Computed values

Pt2TeS3 [#164] was studied in rVV10, where its enthalpy of formation equals -0.41 eV per atom.

Within r2SCAN+D3(BJ), NbMo3Se8 [#187] is found to have an enthalpy of formation of -0.80 eV per atom.

Measurements on Ga2Se3 (cubic, F-43m) find a formation enthalpy of -408.8 kJ/mol (298 K). Ga2Se3 [#36] was studied in vdW-DF3-opt1, where its enthalpy of formation equals -0.48 eV per atom.

Within hybrid DFT (HSE06), ZrIrCuZn [#119] is found to have an enthalpy of formation of -0.47 eV per atom.